Within r2SCAN meta-GGA, intermetallic ReTcZn [P-3m1] is found to have a net magnetic moment of 0.00 μB/atom.
Within DFT (PBEsol), intermetallic Ca2HgAl2 [I4/mmm] is found to have a net magnetic moment of 0.00 μB/atom.
Within HSE06+D3, the thallium oxide Tl2O [P-3m1] is found to have a net magnetic moment of 0.00 μB/atom.
the titanium beryllium boride TiBeB4 [Immm] was studied in r2SCAN meta-GGA, where its net magnetic moment equals 0.00 μB/atom.